First-principles data

Q: What does transition-state theory on rev-vdW-DF2//r2SCAN+rVV10 (no better than guessing on published processes) give for the initial uptake of (tert-butylimido)tris(dimethylamido)tantalum after the inhibitor (dimethylamino)trimethylsilane (100 Pa; a full layer wherever it stays) on pristine W(110) compared with an amorphous Si₃N₄ surface carrying 4.3 NH₂ and 4.3 NH groups per nm² (precursor at 10 Pa) (remark: this method missed its lab check on sticking probabilities; first steps on ideal surfaces, not a film's selectivity; one patch of a glass that a learned potential made; the slab has a lower form; this approach missed its lab check on selectivity; uptake on W(110) is rough)?
A: The decadic logarithm of the uptake rate ratio r(W(110))/r(Si₃N₄) at 150 °C is -16.5, the decadic logarithm of the uptake rate ratio r(W(110))/r(Si₃N₄) at 250 °C is -13.8 and the decadic logarithm of the uptake rate ratio r(W(110))/r(Si₃N₄) at 350 °C is -12.0.